Computed values

F adatom on the Se side of free-standing monolayer Janus 2H-MoSSe by hybrid DFT (HSE06) (remark: such sites, shapes and spins missed their lab check) -> F height above the top atomic layer in charge state 0 1.74 Å, Bader (QTAIM) charge of the F atom, q = 0 -0.60 e, net spin magnetic moment (q = -1) 0.0 μ_B, nearest-neighbor distance of the F atom (to Se) in the -1 charge state 2.52 Å, F height above the top atomic layer in charge state -1 1.73 Å, Bader (QTAIM) charge of the F atom, q = -1 -0.78 e
an adatom of F on free-standing monolayer 2H-WS2 by hybrid DFT (HSE06) (remark: such sites, shapes and spins missed their lab check) -> F height above the top atomic layer in charge state 0 1.73 Å, Bader (QTAIM) charge of the F atom, q = 0 -0.54 e, net spin magnetic moment (q = -1) 0.0 μ_B, nearest-neighbor distance of the F atom (to S) in the -1 charge state 2.48 Å, F height above the top atomic layer in charge state -1 1.71 Å, Bader (QTAIM) charge of the F atom, q = -1 -0.77 e